α-cristobalite SiO₂ (101) with silanol number α_OH = 4.9 nm⁻² (single silanols), C atom (in C12H31AlN3; bonded to 2 H, N and C; C-N 1.51 Å, C-C 1.51 Å; one of 2 alike) of reacted Al(NEt2)3 (turned into C12H31AlN3 (with H from the slab, on O)), adsorption density 0.61 nm⁻² by HSE06 ΔSCF on r2SCAN+rVV10 geometries (remark: its lab check passed, but had no case like this; other products may be lower) -> binding energy E_b of the carbon 1s level with respect to the vacuum level of the surface without adsorbates (calibrated to one measured line) 291.69 eV
O-covered Mo(110) (0.50 ML, threefold sites, 2×1), C atom (bonded to O and Co, and to 3 Mo of the surface; one of 2 alike) of intact adsorbed CoCp(CO)2, adsorption density 0.89 nm⁻² by r2SCAN ΔSCF on r2SCAN+rVV10 geometries (remark: its lab check passed, but had no case like this) -> C 1s binding energy (referenced to the Fermi level, calibrated to one measured line) 284.82 eV
bare Ru(0001), C atom (bonded to O and 2 C, and to Ru of the surface; C-O 1.39 Å, C-C 1.47 to 1.52 Å, C-surface Ru 2.19 Å) of intact adsorbed hexafluoroacetylacetone (enol), coverage 0.99 per nm² by RPBE ΔSCF on r2SCAN+rVV10 geometries (remark: its lab check passed, but had no case like this) -> C 1s binding energy (referenced to the Fermi level, calibrated to one measured line) 285.25 eV
Si(100)-(2×1), with one OH and one H on each dimer, and every OH on the same side of the row, C atom (in CH2O2; bonded to H and 2 O, and to Si of the surface) of reacted HCOOH (inserted into a surface Si-Si bond), coverage 0.85 per nm² by HSE06 ΔSCF on r2SCAN+rVV10 geometries (remark: other products may be lower) -> binding energy E_b of the carbon 1s level with respect to the vacuum level of the surface without adsorbates (calibrated to one measured line) 291.71 eV
amorphous HfO₂ with a surface OH density of 6.7 nm⁻², C atom (in C6H18HfN3; bonded to 3 H and N; one of 6 alike) of the adsorbed product of the step O-H* + Hf(NMe2)4 → O-Hf(NMe2)3* + HNMe2, adsorption density 0.84 nm⁻² by r2SCAN ΔSCF on r2SCAN+rVV10 geometries (remark: its lab check passed, but had no case like this; one small patch, and a learned potential made the glass; the product may have lower forms) -> binding energy E_b of the carbon 1s level with respect to the vacuum level of the surface without adsorbates (calibrated to one measured line) 290.19 eV